DFT results

* OH/NH-terminated β-Si<sub>3</sub>N<sub>4</sub>(0001) (6.0 OH/nm², 6.0 NH/nm²), etch step (*N)2SiF2 + HCl(g) → (*N)SiClF2 + *NH (HCl breaking the Si-N back bond; once the site has reacted with 1 HF; the site also has a dative bond to *NH2), 1.50 nm² cell: r2SCAN+rVV10 (remark: one edge is a state of the slab's back; the surface is metastable, as it has a lower form) E<sub>HOMO</sub> (slab, before reaction, vs. vacuum) -6.40 eV, energy of the lowest unoccupied state of the initial slab, referenced to vacuum -1.77 eV
* pristine anatase TiO<sub>2</sub>(101), etch step SF4(g) → F (on 1 Ti) + SF3 (on 1 O) (SF4 breaking its S-F bond), 1.16 nm² cell: r2SCAN+rVV10 E<sub>HOMO</sub> (slab, before reaction, vs. vacuum) -7.85 eV, energy of the lowest unoccupied state of the initial slab, referenced to vacuum -4.97 eV, dipole change Δμ per cell along the outward surface normal (adsorbed-product state minus starting surface) -0.23 e Å
* (0001)-oriented α-quartz (SiO<sub>2</sub>) with surface fluorine at an areal density of 9.7 atoms/nm², etch step (*O)2SiF2 + HF(g) → (*O)SiF3 + *OH (HF breaking the Si-O back bond), 1.44 nm² cell: r2SCAN+rVV10 (remark: one edge is a state of the slab's back) E<sub>HOMO</sub> (slab, before reaction, vs. vacuum) -9.36 eV, energy of the lowest unoccupied state of the initial slab, referenced to vacuum -2.79 eV
* amorphous Si<sub>2</sub>N<sub>2</sub>O with surface concentrations [NH<sub>2</sub>] = 1.7 nm⁻², [OH] = 3.4 nm⁻² and [NH] = 3.4 nm⁻², etch step (*NH)2(*O)Si(OH) + HF(g) → (*NH)2(*O)SiF + H2O(g) (HF replacing OH, with a neighbouring group of the surface as the proton's relay), at the Si that starts bonded to O at 1.62, O at 1.66, N at 1.70 and N at 1.73 Å, whose 1.62 Å bond breaks, 1.18 nm² cell: r2SCAN+rVV10 (remark: one patch of a glass that a learned potential made; one site of one small amorphous model; the surface is metastable, as it has a lower form) E<sub>HOMO</sub> (slab, before reaction, vs. vacuum) -5.58 eV, energy of the lowest unoccupied state of the initial slab, referenced to vacuum -1.14 eV